Task: estimate the HSE result for Pd5SeZn (space group P4/mmm) (at the r2SCAN equilibrium geometry).
Answer: average carrier speed at the Fermi level 6.43 ×10⁵ m/s

Q: What does r²SCAN + spin-orbit coupling give for H2NaPd3 (space group Cmmm) (DFT-r2SCAN optimised structure, c0 < a0 < b0)?
A: The average carrier speed at the Fermi level is 6.30 ×10⁵ m/s.

Q: What does LAK give for Be2Zr (space group P6/mmm) (at the r2SCAN equilibrium geometry) (remark: the lattice has imaginary phonons at 295 K in one or more functionals)?
A: The average carrier speed at the Fermi level is 5.13 ×10⁵ m/s.

Q: What does HSE give for 6H-AlCaSi (space group P63/mmc) (at the r2SCAN equilibrium geometry)?
A: The average carrier speed at the Fermi level is 6.86 ×10⁵ m/s.

Q: What does GGA-PBEsol give for Zr5Sb3S (space group P63/mcm) (r2SCAN structure)?
A: The average carrier speed at the Fermi level is 3.74 ×10⁵ m/s.

Task: estimate the LAK result for Nb3Rh (space group Pm-3n) (at the r2SCAN equilibrium geometry).
Answer: average carrier speed at the Fermi level 4.90 ×10⁵ m/s

Task: estimate the LAK result for L12 LaTl3 (at the r2SCAN equilibrium geometry).
Answer: average carrier speed at the Fermi level 8.72 ×10⁵ m/s

Q: What does LAK give for Ge3Ni5 (space group C2/c) (r2SCAN-optimized geometry, lattice parameters a > b > c)?
A: The average carrier speed at the Fermi level is 3.52 ×10⁵ m/s.

Task: estimate the r²SCAN + spin-orbit coupling result for BiPtSe (space group P213) (at the r2SCAN equilibrium geometry).
Answer: average carrier speed at the Fermi level 4.82 ×10⁵ m/s

Q: What does LAK give for hexagonal AlPdY (space group P-62m) (at the r2SCAN equilibrium geometry)?
A: The average carrier speed at the Fermi level is 5.07 ×10⁵ m/s.

Q: What does r²SCAN give for Ca2Cu2Ga (space group Immm) (r2SCAN structure, axes a < b < c)?
A: The average carrier speed at the Fermi level is 6.70 ×10⁵ m/s.

Q: What does HSE give for nickel monoboride (NiB) (space group Cmcm) (r2SCAN-optimized geometry with lattice parameters a < c < b)?
A: The average carrier speed at the Fermi level is 7.86 ×10⁵ m/s.

Task: estimate the HSE result for InPtSc (space group P-62m) (at the r2SCAN equilibrium geometry).
Answer: average carrier speed at the Fermi level 5.37 ×10⁵ m/s

Task: estimate the LAK result for GeNiTi (space group Pnma) (r2SCAN-optimized geometry with lattice parameters b < a < c).
Answer: average carrier speed at the Fermi level 2.35 ×10⁵ m/s

Q: What does r²SCAN + spin-orbit coupling give for LaPdSn (space group Pnma) (r2SCAN structure, axes b < a < c)?
A: The average carrier speed at the Fermi level is 3.19 ×10⁵ m/s.

Task: estimate the r²SCAN result for Al3La5Ni2 (space group Cmcm) (relaxed using the r2SCAN functional, b the shortest axis and a the longest).
Answer: average carrier speed at the Fermi level 2.20 ×10⁵ m/s

Q: What does r²SCAN give for Ga6La (space group P4/nbm) (at the r2SCAN equilibrium geometry)?
A: The average carrier speed at the Fermi level is 9.18 ×10⁵ m/s.

Task: estimate the GGA-PBEsol result for copper germanium sulfide (Cu2GeS3) (space group Imm2) (r2SCAN-optimized geometry with lattice parameters a < c < b) (remark: its Fermi surface is small, so slight doping could change this greatly; it has a gap, or nearly one, in some functional, so may be no metal).
Answer: average carrier speed at the Fermi level 2.82 ×10⁵ m/s

Q: What does r²SCAN + spin-orbit coupling give for RhTaTe4 (space group Pmn21) (relaxed using the r2SCAN functional, a the shortest axis and c the longest) (remark: without dispersion, so weakly bound layers or chains may lie too far apart; its Fermi surface is small, so slight doping could change this greatly)?
A: The average carrier speed at the Fermi level is 2.05 ×10⁵ m/s.

Task: estimate the HSE result for YB4 (space group P4/mbm) (r2SCAN structure).
Answer: average carrier speed at the Fermi level 7.64 ×10⁵ m/s

Q: What does r²SCAN give for La10O3Si8 (space group P6/mmm) (at the r2SCAN equilibrium geometry)?
A: The average carrier speed at the Fermi level is 2.90 ×10⁵ m/s.

Task: estimate the r²SCAN + spin-orbit coupling result for LaMg2Pd (space group Cmcm) (r2SCAN-optimized geometry with lattice parameters a < c < b).
Answer: average carrier speed at the Fermi level 4.42 ×10⁵ m/s

Task: estimate the r²SCAN result for MgNi2P (space group Pnma) (r2SCAN-optimized geometry, lattice parameters a > b > c).
Answer: average carrier speed at the Fermi level 3.24 ×10⁵ m/s

Task: estimate the HSE result for Al2Si2Sr (space group P-3m1) (at the r2SCAN equilibrium geometry) (remark: its Fermi surface is small, so slight doping could change this greatly).
Answer: average carrier speed at the Fermi level 3.30 ×10⁵ m/s